Computed values

Calculations on an O atom (bonded to 2 In, 1 Ga and 1 Zn at 1.86 to 2.38 Å) in a-InGaZnO (In:Ga:Zn = 2:1:2) (quenched, defect-free, sample ID 1) with HSE06 on r²SCAN geometries (remark: such values missed their lab check; a learned potential made the glass; the sign means little, as η is near 1) yield an oxygen-17 quadrupolar coupling C_Q of 2.50 MHz.
With DFT-r2SCAN, we obtain for an O atom (bonded to 2 In and 1 Ga; 3.90 Å from the defect) at an O vacancy (charge +2; the missing O was bonded to 3 In; nearest metals In at 2.4 Å, In at 2.6 Å, In at 2.9 Å, Zn at 3.1 Å and In at 4.0 Å) in amorphous InGaZnO4 of low density (4.75 g/cm³) (remark: such values missed their lab check; a learned potential made the glass) an oxygen-17 quadrupolar coupling C_Q of 4.13 MHz and a ηQ of 0.15.
With LAK on r²SCAN geometries, we obtain for an O atom (bonded to 2 In and 1 Zn; 3.00 Å from the defect) at an O vacancy (charge +2; the missing O was bonded to 1 In, 1 Ga and 2 Zn; nearest metals In at 2.4 Å, Zn at 2.5 Å, Zn at 2.8 Å, Ga at 3.0 Å and Ga at 3.3 Å) in a-InGaZnO (In:Ga:Zn = 1:3:2) (remark: such values missed their lab check; a learned potential made the glass) an oxygen-17 quadrupolar coupling C_Q of -4.51 MHz.
With r²SCAN with semicore states, we obtain for an O atom (bonded to 1 In, 1 Ga and 1 Zn at 1.89 to 2.08 Å) in a-InGaZnO (In:Ga:Zn = 1:1:2) (quenched, defect-free, sample ID 5) (remark: such values missed their lab check; a learned potential made the glass; the sign means little, as η is near 1) an oxygen-17 quadrupolar coupling C_Q of 4.21 MHz.
With LAK on r²SCAN geometries, we obtain for an O atom (bonded to 1 In and 2 Zn; 3.36 Å from the defect) at an O vacancy holding one H (charge +1; as H on metal; the missing O was bonded to 1 In, 1 Ga and 1 Zn; nearest metals Ga at 1.8 Å, In at 2.0 Å, Zn at 2.8 Å, In at 3.4 Å and Zn at 3.7 Å) in a-InGaZnO (In:Ga:Zn = 5:1:6) (remark: such values missed their lab check; a learned potential made the glass) an oxygen-17 quadrupolar coupling C_Q of 4.44 MHz.
With LAK on r²SCAN geometries, we obtain for an O atom (bonded to 2 In and 2 Zn; 3.58 Å from the defect) at an O vacancy holding one H (charge +1; as H on metal; the missing O was bonded to 2 In and 2 Zn; nearest metals Zn at 1.9 Å, In at 2.1 Å, In at 2.3 Å, Zn at 2.9 Å and Zn at 3.5 Å) in amorphous In-Zn oxide (In:Zn = 1:2) (remark: such values missed their lab check; a learned potential made the glass) an oxygen-17 quadrupolar coupling C_Q of 2.35 MHz.
With LAK on r²SCAN geometries, we obtain for an O atom (bonded to 1 In, 1 Ga and 2 Zn at 1.86 to 2.19 Å) in a-InGaZnO (In:Ga:Zn = 1:3:6) (quenched, defect-free, sample ID 4) (remark: such values missed their lab check; a learned potential made the glass) an oxygen-17 quadrupolar coupling C_Q of 3.35 MHz.
With LAK on r²SCAN geometries, we obtain for an O atom (bonded to 1 In, 1 Ga and 1 Zn; 3.80 Å from the defect) at interstitial H (charge -1; as H on metal; nearest metals In at 2.0 Å, In at 2.0 Å, In at 2.3 Å, Zn at 3.0 Å and Zn at 3.0 Å) in a-InGaZnO (In:Ga:Zn = 4:2:3) (remark: such values missed their lab check; a learned potential made the glass; usually not the lowest form at this charge; includes a lasting rearrangement of the glass) an oxygen-17 quadrupolar coupling C_Q of 4.18 MHz.